crystal & space group & method & formation energy per atom [eV per atom] \\
\hline
K3Ca2PdO6 & C2/m & r2SCAN & -1.8 \\
monoclinic Al₂Lu₄O₉ & - & r2SCAN & -3.7 \\
SnCu₅Y₁₂ & Immm & r2SCAN & -0.2 \\
V₂MgO₄ & P1 & r2SCAN+U & -2.7 \\
RuInSr₂O₆ & C2/m & r2SCAN & -2.2 \\
AuCrTi₂ & P4/mmm & r2SCAN & -0.2 \\
Al & I4/mmm & r2SCAN & 0.1 \\
Cr₂CaSr₄O₆S₂ & P4̄m2 & r2SCAN & -2.7 \\